rhombohedral Zr3TaS8 (space group R-3m), Nb dopant on a Ta site, 1 in 4 | PET-MAD-S 1.6 (machine-learned potential) (remark: doubtful: it includes the strain energy of another functional's geometry) | substitution energy 0.1 eV
monoclinic ordered InP0.6As0.4 (space group C2/m), Ge dopant on a P site (site 2 of 2), 1 in 9 | hybrid DFT (HSE06) | substitution energy 0.9 eV
Y4Zr3O12 (space group P-1), Ta substituting for Zr (site 2 of 2), 1 in 6 | optB88-vdW (remark: doubtful: it includes the strain energy of another functional's geometry) | substitution energy 3.2 eV
wolframite-type GaTaO4 (space group P2/c), Br dopant on an O site (next to 2 Ga and 1 Ta), 1 in 16 | DFT (r2SCAN) (remark: doubtful: a missing or small moment may come from starting with too little spin, or none) | substitution energy 6.6 eV
rhombohedral Na2TlSbI6 (space group R3), Pb dopant on a Na site (site 1 of 2), 1 in 8 | r²SCAN+rVV10 (remark: doubtful: it includes the strain energy of another functional's geometry) | substitution energy 2.6 eV
HfVGa (space group Imma), W substituting for V, 1 in 12 | r²SCAN-L (remark: doubtful: it includes the strain energy of another functional's geometry) | substitution energy 0.2 eV
tetragonal La2BiO2 (space group I4/mmm), H dopant on an O site, 1 in 10 | DFT (r2SCAN) | substitution energy 4.5 eV
tetragonal Mg4IrCu (space group I422), Pb dopant on a Mg site, 1 in 32 | r²SCAN+SOC (remark: doubtful: it includes the strain energy of another functional's geometry) | substitution energy 0.6 eV
hexagonal RbLiCrO4 (space group P63), Hg dopant on a Li site, 1 in 6 | DFT (r2SCAN) | substitution energy 4.7 eV
rhombohedral Ni3Au3Te8 (space group R-3m), Bi dopant on an Au site (6-fold site), 1 in 6 | hybrid DFT (HSE06) | substitution energy 0.2 eV
monoclinic TiMoGe4 (space group C2/m), vanadium dopant on a Ti site, 1 in 6 | DFT (r2SCAN) | substitution energy 0.6 eV
tetragonal HfZr2Ru3 (space group P4/mmm), W dopant on a Hf site, 1 in 4 | r²SCAN-L (remark: doubtful: it includes the strain energy of another functional's geometry) | substitution energy 2.6 eV
RhPtNiGa (space group F-43m), Cu substituting for Pt, 1 in 8 | DFT-PBEsol | substitution energy 0.5 eV
hexagonal Sc2RhGa3 (space group P63/mmc), Zn dopant on a Ga site, 1 in 18 | DFT (r2SCAN) | substitution energy 0.3 eV
Y2Sc2CSb2 (space group I4/mmm), Ge substituting for Sb, 1 in 10 | DFT-PBEsol | substitution energy 0.3 eV
RbKAg2Te2 (space group P-3m1), Co substituting for Ag, 1 in 8 | MACE-MPA-0 (machine-learned potential) | substitution energy 1.6 eV
tetragonal Ti3Ru (space group P4/mmm), Mg dopant on a Ti site (14-fold site), 1 in 24 | PET-MAD-S 1.6 (machine-learned potential) | substitution energy 0.9 eV
monoclinic Ca3Pd2Au7 (space group C2/m), Sr dopant on a Ca site (20-fold site), 1 in 9 | DFT-PBEsol | substitution energy -0.2 eV
orthorhombic ordered LaAu2Ga1.5Al0.5 (space group C222), Ag dopant on an Au site (site 2 of 3), 1 in 12 | TM (remark: doubtful: it includes the strain energy of another functional's geometry) | substitution energy 0.5 eV
monoclinic ordered In0.4Ga0.6P0.8Sb0.2 (space group Cm), C dopant on a P site (site 4 of 4), 1 in 12 | GAM | substitution energy 3.2 eV
Sr2PbO4-type Cd2SnO4, P dopant on an O site (5-fold site), 1 in 16 | SevenNet-0+D3(BJ) (machine-learned potential) | substitution energy 3.9 eV
CdZnI4 (space group P-4m2), Te substituting for I (next to 2 Cd), 1 in 16 | HSE06+D3(BJ) (remark: doubtful: it includes the strain energy of another functional's geometry) | substitution energy 2.0 eV
cubic CrCu7 (space group Fm-3m), vanadium dopant on a Cr site, 1 in 4 | DFT-PBEsol | substitution energy 0.0 eV
monoclinic RhCuSe4 (space group P2/m), Fe dopant on a Cu site, 1 in 4 | DFT (r2SCAN) | substitution energy 0.1 eV